Calculated properties

When [Ru(C₂H₃O₂)₂(OH)(H₂O)₃](aq) (octahedral, doublet, ligand bound by 2 carboxyl O; ligand, in any protonation state: acetate) is calculated with B3LYP-D4/C-PCM with no outer waters, the O–H distance for the bond involving the most positive hydrogen atom is 0.973 Å, the zero point energy E_ZP is 503.7 kJ mol⁻¹ and the coordination number of Ru is 6.

When aqueous [Ba(C6H6O7)(H2O)8] (distorted bicapped square antiprismatic, singlet, ligand bound by 1 alcohol OH and 1 carboxyl O, protonated at carboxyl O and coordinated alcohol O; ligand, in any protonation state: citrate) is calculated with B3LYP-D4/C-PCM with no outer waters, the O–H distance for the bond involving the most positive hydrogen atom is 0.977 Å, the zero point energy E_ZP is 836.4 kJ mol⁻¹ and the coordination number of Ba is 10.0.

We ran B3LYP-D4/C-PCM with no outer waters on [Ce(C₃H₂O₄)₂(H₂O)₄](aq) (square antiprismatic, singlet, ligand bound by 4 carboxyl O; ligand, in any protonation state: malonate) and found that its O–H distance for the bond involving the most positive hydrogen atom is 0.971 Å, its zero point energy E_ZP is 533.5 kJ mol⁻¹ and its coordination number of Ce is 8.

We ran B3LYP-D4/C-PCM with no outer waters on aqueous-phase [Zr(C₄H₃O₆)(OH)₂(H₂O)₂]− (distorted pentagonal bipyramidal, singlet, ligand bound by 1 alcohol O, 1 alcohol OH and 1 carboxyl O, protonated at coordinated alcohol O; ligand, in any protonation state: L-tartrate) and found that its O–H distance for the bond involving the most positive hydrogen atom is 0.971 Å, its zero point energy E_ZP is 408.3 kJ mol⁻¹ and its coordination number of Zr is 7.

We ran B3LYP-D4/C-PCM with no outer waters on aqueous-phase [TaO(C₂H₄NO₂)₂(OH)₂]− (pentagonal bipyramidal, singlet, ligand bound by 2 amine N and 2 carboxyl O; ligand, in any protonation state: glycinate) and found that its O–H distance for the bond involving the most positive hydrogen atom is 0.968 Å, its zero point energy E_ZP is 446.0 kJ mol⁻¹ and its coordination number of Ta is 7.

When aqueous [Cu(C5H10NO2S)(H2O)2] (distorted tetrahedral, singlet, ligand bound by 1 amine N and 1 thioether S; ligand, in any protonation state: L-methioninate) is calculated with B3LYP-D4/C-PCM with no outer waters, the O–H distance for the bond involving the most positive hydrogen atom is 0.970 Å, the zero point energy E_ZP is 534.8 kJ mol⁻¹ and the coordination number of Cu is 4.

When the [Mn(C₃H₄N₂)₂(H₂O)₄]²⁺ complex in water (octahedral, sextet, ligand bound by 2 ring N, protonated at ring N ×2; ligand, in any protonation state: imidazole) is calculated with B3LYP-D4/C-PCM with no outer waters, the O–H distance for the bond involving the most positive hydrogen atom is 0.971 Å, the zero point energy E_ZP is 633.4 kJ mol⁻¹ and the coordination number of Mn is 6.

We ran B3LYP-D4/C-PCM with no outer waters on the [Cu(C₆H₁₅NO₃)(H₂O)]²⁺ complex in water (trigonal bipyramidal, doublet, ligand bound by 3 alcohol OH and 1 amine N, protonated at coordinated alcohol O ×3; ligand, in any protonation state: triethanolamine) (remark: a structure keeps a stray imaginary mode) and found that its O–H distance for the bond involving the most positive hydrogen atom is 0.973 Å, its zero point energy E_ZP is 659.1 kJ mol⁻¹ and its coordination number of Cu is 5.

When In(C₆H₁₈N₄)(H₂O)₂³⁺ (aq) (distorted octahedral, singlet, ligand bound by 4 amine N; ligand, in any protonation state: triethylenetetramine) is calculated with B3LYP-D4/C-PCM with no outer waters, the O–H distance for the bond involving the most positive hydrogen atom is 0.973 Å, the zero point energy E_ZP is 832.4 kJ mol⁻¹ and the coordination number of In is 6.

When aqueous-phase [Mo(C₂H₅O₇P₂)(OH)(H₂O)₃]− (octahedral, quartet, ligand bound by 2 phosphoryl O, protonated at alcohol O and phosphoryl O; ligand, in any protonation state: 1-hydroxyethane-1,1-diphosphonate) is calculated with B3LYP-D4/C-PCM with no outer waters, the O–H distance for the bond involving the most positive hydrogen atom is 0.972 Å, the zero point energy E_ZP is 481.8 kJ mol⁻¹ and the coordination number of Mo is 6.